When a surface Ga atom (bonded to 3 O, and to N of the adsorbate; 1.0 Å below the adsorbate-free surface's top heavy atom) beside reacted Zr(NEtMe)4 (turned into C12H33N4Zr (with H from the slab, on Ga and O)) on OH-terminated amorphous InGaZnO4 (6.9 OH nm⁻²) (coverage 0.43 per nm²) is calculated with r2SCAN ΔSCF on r2SCAN+rVV10 geometries (remark: its lab check passed, but had no case like this; one small patch, and a learned potential made the glass; the surface is metastable, as it has a lower form; its calibration, in a metal, may not carry over; other products may be lower), the Ga 2p3/2 binding energy (referenced to the vacuum level of the adsorbate-free surface, calibrated to one measured line) is 1121.83 eV.